Simulation summary

With DFT (r2SCAN), we obtain for molecular N2 at an interstitial site in a-Ga-Zn-O (Ga:Zn atomic ratio 1:1) (q = 0, N2 molecule with no N–metal bonds) (remark: a learned potential made the glass) a N-N bond length of 1.096 Å, a highest harmonic wavenumber of the defect's atoms, with the host held of 2363 cm-1 and a mean Bader charge of that N of -0.04 e. Calculations on an intact N2 molecule in the interstitial space of amorphous In–Ga–Zn oxide (In/Ga/Zn = 1/4/1) (q = 0, N2 molecule with no N–metal bonds) with DFT (r2SCAN) (remark: a learned potential made the glass) yield a N-N bond length of 1.095 Å, a highest harmonic wavenumber of the defect's atoms, with the host held of 2368 cm-1 and a mean Bader charge of that N of -0.07 e. With DFT (r2SCAN), we obtain for a single N2 molecule in an interstitial position in amorphous InGaZnO4 cooled from the melt at 270 K/ps (charge 0, as an N2 molecule, with N bonded to In at 2.53 Å, and N bonded to no metal) (remark: a learned potential made the glass) a N-N bond length of 1.093 Å, a highest harmonic wavenumber of the defect's atoms, with the host held of 2401 cm-1 and a mean Bader charge of that N of -0.03 e.